compound, symmetry, system, theory, remark, result
C diffusion along the Cu(111)/Mo(110) coincidence interface, -, "10:8 surface cells in registry, relative rotation 5.3°, molybdenum strained by 0.3% and -1.7%", r2SCAN, this method missed its lab check; an idealized interface, "segregation energy, E_seg, with respect to the most stable bulk site in Cu (negative for attraction) -1.99 eV"
wurtzite aluminum nitride, P63mc, "iron interstitial, charge state +3, 1 unpaired electron", HSE06, -, smallest eigenvalue of the on-site force-constant matrix of Fe 21.9 eV/Å²; on-site IFC of Fe (intermediate axis) 29.8 eV/Å²; on-site spring constant k_max of iron in the direction of greatest stiffness 29.8 eV/Å²
monoclinic hafnium oxide, P21/c, "strontium–fluorine defect pair (Sr_Hf–F_O), charge 0, spin 1/2, on the O site with 3 Hf at a mean 2.08 Å, about C1 symmetry, nucleus: O with 1 O at 2.09 Å and 4 Hf at 2.19 to 2.43 Å, 2.09 Å from the atom with the most spin", r2SCAN on HSE06 geometries, this charge is never the stable one; in a test radical the isotropic part was over 25% off the all-electron value, Fermi contact hyperfine coupling a_iso of ¹⁷O -97.3 MHz; ¹⁷O dipolar hyperfine coupling T (A∥ = a_iso + 2T) -65.2 MHz
zircon-type hafnium silicate, -, scandium at the silicon position, DD-RSH-CAM, this charge state isn't settled, dNN(Sc–O) at q = +3 1.87 angstrom; off-center displacement of Sc (charge state +3) 1.71 angstrom; dNN(Sc–O) at q = +2 1.87 angstrom; off-center displacement of Sc (charge state +2) 1.41 angstrom; dNN(Sc–O) at q = -1 1.88 angstrom; off-center displacement of Sc (charge state -1) 0.00 angstrom
"Zn0.67Mg0.33O (wurtzite), Sr content 16.7% of cation sites", -, "fully relaxed, single Zn24Mg16Sr8O48 SQS", r2SCAN+rVV10, -, mean BEC of Zn perpendicular to c 1.99 e; average Born effective charge of Zn along the c axis 2.03 e; mean BEC of Mg perpendicular to c 1.88 e; average Born effective charge of Mg along the c axis 1.97 e; mean BEC of Sr perpendicular to c 2.34 e; average Born effective charge of Sr along the c axis 2.37 e
magnesium aluminate spinel, Fd-3m, palladium at the magnesium position, HSE06, less sure for a partly filled d or f shell; a charge may not be stable; the carriers may be the host's own; the host's gap may be too narrow, (+/2+) CTL above the VBM 0.26 eV; (+/2+) CTL below the CBM 6.92 eV
amorphous oxide of In and Zn in the atomic ratio 1:3, -, "O atom (bonded to 2 In and 2 Zn; 3.26 Å from the defect) at an O vacancy with one H 2.4 Å away (charge -1; as H on metal; the missing O was bonded to 1 In and 3 Zn; the metals nearest to the vacant site are In at 1.7 Å, Zn at 1.8 Å, Zn at 2.0 Å, Zn at 2.3 Å and In at 3.3 Å)", LAK on r2SCAN geometries, "such values missed their lab check; a learned potential made the glass; it may ionize in a larger cell; metals trap two of the electrons, and in HSE06 such forms are almost never as stable as charge +1", ¹⁷O C_Q -2.00 MHz
reaction PtCl2(CO)2* → PtCl2(CO)* + CO* on Si-terminated PtSi(011) (axes b < a < c) precovered with 15.8 Si per nm², -, simulation cell of 1.58 nm² in the surface plane, harmonic transition-state theory on rev-vdW-DF2, "this method missed its lab check on clean surfaces' barriers; the surface itself rearranges; an adsorbed state may be short-lived; the search may have missed a lower arrangement of the layer; only an estimate, as no saddle converged; may be too fast, as any rise to the separated fragments isn't counted", base-10 logarithm of the forward reaction rate constant in s⁻¹ at 200 °C 9.5; base-10 logarithm of the forward reaction rate constant in s⁻¹ at 300 °C 10.4; base-10 logarithm of the forward reaction rate constant in s⁻¹ at 400 °C 11.1